Calculated properties

formula	symmetry	system	method	remark	result
TiRuIrSn	I-4m2, tetragonal	-	HSE	-	density of states within about 0.4 eV of the Fermi energy 0.248 states/eV per atom
La7Bi3N2	I4/mmm, tetragonal	neutral vacancy on the La sublattice (V_La) (site 3 of 3), 24-atom supercell, referenced to the pure elements	N12	doubtful: it includes the strain energy of another functional's geometry	defect formation enthalpy ΔHf 1.75 eV
PbSn4Se5	C2/m, monoclinic	-	LDA	doubtful: it includes the strain energy of another functional's geometry	E_f -0.45 eV per atom
CaCu2S2 (11-20) surface	P-3m1, trigonal	t_film = 11.5 Å	LDA	-	ionization energy 4.29 eV
WPd4	R-3m, rhombohedral	neutral C interstitial (C_i), 35-atom supercell, referenced to the pure elements	N12	doubtful: it includes the strain energy of another functional's geometry	defect formation enthalpy ΔHf 0.91 eV
TaNi2Te3	-	Pd incorporated on the Ni sublattice (Pd_Ni) (9-fold site) in a sheet, 1-in-12 replacement	SevenNet-l3i5 (machine-learned potential)	-	substitutional energy 0.13 eV
ordered Cd0.2Hg0.6Zn0.2Te	R3m, rhombohedral	-	PET-OMat-S (machine-learned potential)	-	atomic volume 35.3 Å³ per atom
NbW6Mo	P4/mmm, tetragonal	-	r²SCAN	-	lattice constant a 4.493 Å; unit-cell parameter c 6.373 Å
ScTiN (010) surface	Pnma, orthorhombic	t_film = 9.4 Å	HSE	-	work function φ 3.01 eV
Y5RhAu4 (110) surface	P4/mmm, tetragonal	t_film = 5.0 Å	HISS	-	work function φ 3.31 eV
MnPd7	Fm-3m	neutral H interstitial, 32-atom cell	HSE12	not the ground state	density of states within about 0.4 eV of the Fermi energy 0.386 states/eV per atom; spin polarisation in the vicinity of the Fermi level -62.83 %; total spin magnetic moment of the cell 27.37 μB; highest spin magnetic moment among all atomic sites 4.510 μB
BaLa5S8	I-4	-	GGA-PBEsol	-	density of states within about 0.4 eV of the Fermi energy 0.586 states/eV per atom
eta-AuSn4 (010) surface	Ccce, orthorhombic	t_film = 11.7 Å	GGA-PBEsol	-	γ_surf 0.47 J m⁻²
PbSn2Te3 (010) surface	Immm, orthorhombic	t_film = 15.9 Å	GGA-PBEsol	-	theoretical energy band gap 0.35 eV
1:2 ordered perovskite Ba3CoTa2O9	-	Zr incorporated on the Ta sublattice (Zr_Ta), 1-in-4 replacement	r2SCAN+rVV10	-	total spin magnetic moment of the cell 7 μB; highest spin magnetic moment among all atomic sites 2.929 μB
ScPb2BiO6	P21/c, monoclinic	-	PBEsol0	-	theoretical widest band gap in the vicinity of the Fermi level 2.996 eV; theoretical energy separation between the highest filled and lowest empty states 2.996 eV
La3Zn2	I4/mmm	(101) surface, 11.0 Å film	r2SCAN+rVV10	-	density of states within about 0.2 eV of the Fermi energy 1.081 states/eV per atom
TaWS3Se	P1, triclinic	P incorporated on the Se sublattice (P_Se) (next to 2 Ta and 1 W), 1-in-4 replacement	r2SCAN+D3(BJ)	-	lattice constant a 3.280 Å; lattice constant b 5.681 Å; unit-cell parameter c 12.81 Å; average distance from the impurity site to the 3 nearest atoms 2.432 Å; lattice volume change on a per-atom basis -0.425 %
BaRh2In9	P6/mmm, hexagonal	Hg incorporated on the In sublattice (Hg_In) (10-fold site), 1-in-18 replacement	MS-B86bl	-	density of states within about 0.4 eV of the Fermi energy 0.262 states/eV per atom
Sc4TiAs5	I4/m, tetragonal	-	r²SCAN	-	density of states within about 0.2 eV of the Fermi energy 0.308 states/eV per atom
Mn2Fe5Co (11-20) surface	P-6m2, hexagonal	t_film = 4.9 Å	GGA-PBEsol	doubtful: the cells may differ in a second way, such as a distortion that only some of them made, so their differences needn't come from the stated change	γ_surf 3.42 J m⁻²
USi2	I41/amd	(100) surface, 3.8 Å film	optB86b-vdW	doubtful: it includes the strain energy of another functional's geometry	γ_surf 2.06 J m⁻²
Li2AuSn2	I41/amd	(001) surface, 4.9 Å film	GGA-PBEsol	doubtful	density of states within about 0.2 eV of the Fermi energy 0.630 states/eV per atom
Ag2InBS4 (100) surface	I-4, tetragonal	t_film = 11.1 Å	r2SCAN+D4	-	electron affinity 3.59 eV